{"formula": "rhombohedral ordered Sn0.25Ge0.75O2", "sg": "R-3", "xc": "LDA", "remark": "doubtful: the cell and its end members may not have kept one structure", "mixing energy relative to SnO2 and GeO2 in the Pa-3 structure [meV/atom]": -8.196}